Task: estimate the PBEsol result for random substitution of rhodium by zirconium in cubic Rh in Fm-3m (5.8 per 100 lattice sites).
Answer: density of states at the Fermi level 1.2 states/(eV atom)

Q: What does PBEsol on rescaled r2SCAN geometries give for a free-standing 2.34 nm thick (110) film of AuAl2 in Fm-3m (11 atomic layers)?
A: The density of states at the Fermi level is 0.314 states/(eV atom).

Task: estimate the RPBE on rescaled r2SCAN geometries result for a free-standing 1.14 nm thick (110) film of Cu in Fm-3m (9 atomic layers, with 5.5 H atoms/nm² adsorbed in an ordered layer on the top face).
Answer: density of states at the Fermi level (per atom of the conductor) 0.370 states/(eV atom)

Task: estimate the r2SCAN on PBEsol geometries result for random substitution of aluminum by antimony in cubic Al in Fm-3m (2.9 per 100 lattice sites).
Answer: density of states at the Fermi level 0.39 states/(eV atom)

Task: estimate the r2SCAN on PBEsol geometries result for randomly placed Pd atoms on Co sites in CoSi2 in Fm-3m (12.1 per 100 lattice sites, or 36% of the Co sites).
Answer: density of states at the Fermi level 0.25 states/(eV atom)

Q: What does r2SCAN give for an unsupported (10-10) film with a thickness of 1.13 nm, made of hexagonal Si2 V1 in P6_222 (17 atomic layers, both faces Si-terminated and cut 0.64 Å above the next Si layer) (remark: magnetic here, unlike the bulk, perhaps spuriously; functionals differ widely on its moments)?
A: The density of states at the Fermi level is 0.375 states/(eV atom).

Task: estimate the LDA on PBEsol geometries result for a-Ni54Al36N10 (melt-quenched, begun with parallel moments) (remark: a learned potential made the glass).
Answer: density of states at the Fermi level 0.54 states/(eV atom)

Task: estimate the PBEsol result for random substitution of iridium by iodine in cubic Ir in Fm-3m (2.9 per 100 lattice sites).
Answer: density of states at the Fermi level 0.91 states/(eV atom)

Q: What does PBEsol on rescaled r2SCAN geometries give for an unsupported (111) film with a thickness of 3.07 nm, made of cubic Al3 Sc1 in Pm-3m (13 atomic layers, with 3.5 F atoms/nm² adsorbed in an ordered layer on the top face)?
A: The density of states at the Fermi level (per atom of the conductor) is 0.353 states/(eV atom).

Task: estimate the RPBE on rescaled r2SCAN geometries result for an unsupported nanowire of diameter 0.76 nm with its axis along [100], made of orthorhombic Al1 Cu3 in Pmmn (with the a axis shorter than b, 16 atoms per repeat, as Al4Cu12).
Answer: density of states at the Fermi level 0.266 states/(eV atom)

Task: estimate the RPBE on rescaled r2SCAN geometries result for an unsupported (112) film with a thickness of 1.13 nm, made of tetragonal As1 Nb1 in I4_1md (10 atomic layers, unlike faces with the top one Nb-terminated, with 3.2 Cl atoms/nm² adsorbed in an ordered layer on the top face) (remark: functionals differ widely on its moments; another spin state competes).
Answer: density of states at the Fermi level (per atom of the conductor) 0.587 states/(eV atom)

Q: What does PBEsol + non-self-consistent spin-orbit coupling on rescaled r2SCAN geometries give for a free-standing 1.27 nm diameter [110] nanowire of TaC in Fm-3m (36 atoms per repeat, as Ta18C18) (remark: functionals differ widely on its moments; its moments gain little, and may vanish with more k-points)?
A: The density of states at the Fermi level is 0.375 states/(eV atom).

Q: What does PBEsol on rescaled r2SCAN geometries give for an unsupported nanowire of diameter 0.94 nm with its axis along [001], made of tetragonal Al3 Hf1 in I4/mmm (D022 structure, 36 atoms per repeat, as Al27Hf9) (remark: partly reconstructed from the ideal cut; a lower structure may have been missed)?
A: The density of states at the Fermi level is 0.536 states/(eV atom).

Task: estimate the r2SCAN on PBEsol geometries result for random substitution of tungsten by copper in cubic W in Im-3m (12.0 per 100 lattice sites).
Answer: density of states at the Fermi level 0.48 states/(eV atom)

Q: What does r2SCAN on PBEsol geometries give for random substitution of silicon by fluorine in cubic Ni1 Si2 in Fm-3m (12.1 per 100 lattice sites, or 18% of the Si sites) (remark: the lattice partly rebuilt itself on relaxing; not fully relaxed)?
A: The density of states at the Fermi level is 0.24 states/(eV atom).

Q: What does PBEsol on rescaled r2SCAN geometries give for an unsupported nanowire of diameter 0.77 nm with its axis along [001], made of tetragonal Pt2 Si1 in I4/mmm (18 atoms per repeat, as Pt12Si6) (remark: run without spin, though it may be magnetic)?
A: The density of states at the Fermi level is 0.779 states/(eV atom).

Task: estimate the r2SCAN result for an unsupported (10-10) film with a thickness of 0.44 nm, made of trigonal Al3 Pd2 in P-3m1 (4 atomic layers, both faces Al-terminated).
Answer: density of states at the Fermi level 0.382 states/(eV atom)

Task: estimate the LDA on PBEsol geometries result for random substitution of aluminum by gallium in tetragonal Al2 Cu1 in I4/mcm (24.8 per 100 lattice sites, or 37% of the Al sites).
Answer: density of states at the Fermi level 0.31 states/(eV atom)

Q: What does PBEsol + non-self-consistent spin-orbit coupling on rescaled r2SCAN geometries give for a free-standing 3.9 nm thick (100) film of PtAl in P213 (32 atomic layers, both faces Al/Pt-terminated and cut 0.92 Å above the next Al/Pt layer)?
A: The density of states at the Fermi level is 0.140 states/(eV atom).

Task: estimate the r2SCAN on PBEsol geometries result for a-Ti72C18N10 (melt-quenched) (remark: a learned potential made the glass).
Answer: density of states at the Fermi level 0.79 states/(eV atom)

Task: estimate the r2SCAN result for an unsupported (11-20) film with a thickness of 0.4 nm, made of trigonal Al3 Ni2 in P-3m1 (2 atomic layers).
Answer: density of states at the Fermi level 0.706 states/(eV atom)

Q: What does RPBE on rescaled r2SCAN geometries give for an unsupported nanowire of diameter 0.42 nm with its axis along [100], made of orthorhombic Si2 Zr1 in Cmcm (3 atoms per repeat, as ZrSi2) (remark: another spin state competes)?
A: The density of states at the Fermi level is 0.753 states/(eV atom).

Task: estimate the PBEsol result for a-Ni36Al54N10 (melt-quenched) (remark: a learned potential made the glass).
Answer: density of states at the Fermi level 0.33 states/(eV atom)

Task: estimate the PBEsol on rescaled r2SCAN geometries result for an unsupported (100) film with a thickness of 1.1 nm, made of cubic Co1 Si1 in P2_13 (20 atomic layers, both faces Co/Si-terminated and cut 0.87 Å above the next Co/Si layer, with 5.2 N atoms/nm² adsorbed in an ordered layer on the top face) (remark: functionals differ widely on its moments).
Answer: density of states at the Fermi level (per atom of the conductor) 0.602 states/(eV atom)

Task: estimate the r2SCAN result for an unsupported nanowire of diameter 0.76 nm with its axis along [2-1-10], made of trigonal Al3 Pt2 in P-3m1 (12 atoms per repeat, as Al7Pt5).
Answer: density of states at the Fermi level 0.308 states/(eV atom)

Task: estimate the r2SCAN on PBEsol geometries result for random substitution of silicon by fluorine in orthorhombic Si2 Ti1 in Fddd (2.9 per 100 lattice sites, or 4% of the Si sites).
Answer: density of states at the Fermi level 0.34 states/(eV atom)

Q: What does r2SCAN give for a free-standing 0.6 nm diameter [2-1-10] nanowire of Al3Ir in P63/mmc (8 atoms per repeat, as Al6Ir2)?
A: The density of states at the Fermi level is 0.304 states/(eV atom).

Task: estimate the PBEsol + non-self-consistent spin-orbit coupling on rescaled r2SCAN geometries result for an unsupported nanowire of diameter 0.61 nm with its axis along [001], made of orthorhombic Pd1 Si1 in Pnma (12 atoms per repeat, as Pd6Si6).
Answer: density of states at the Fermi level 0.580 states/(eV atom)

Q: What does r2SCAN on PBEsol geometries give for random substitution of ruthenium by rhodium in hexagonal Ru in P6_3/mmc (25.0 per 100 lattice sites)?
A: The density of states at the Fermi level is 0.79 states/(eV atom).

Task: estimate the LDA on PBEsol geometries result for random substitution of nickel by rhenium in cubic Al1 Ni1 in Pm-3m (2.8 per 100 lattice sites, or 6% of the Ni sites).
Answer: density of states at the Fermi level 0.41 states/(eV atom)

Task: estimate the r2SCAN on PBEsol geometries result for a random distribution of interstitial carbon in tetragonal Al3 Ru2 in I4/mmm (6.0 per 100 lattice sites).
Answer: density of states at the Fermi level 0.28 states/(eV atom)

Q: What does r2SCAN give for an unsupported nanowire of diameter 0.84 nm with its axis along [110], made of tetragonal Si1 Ta2 in I4/mcm (30 atoms per repeat, as Ta20Si10) (remark: partly reconstructed from the ideal cut; magnetic here, unlike the bulk, perhaps spuriously; another spin state competes)?
A: The density of states at the Fermi level is 0.367 states/(eV atom).